r2SCAN gives Heusler InPd2Sc a plasma energy of 5.9 eV, a root mean square Fermi speed of 0.70 ×10⁶ m/s, a states of both spins at Fermi level of 0.48 per eV per atom, an electron phonon coupling lambda of 0.45, a transport electron phonon coupling of 0.53 and a phonon energy below which half of the transport coupling lies of 9.1 meV.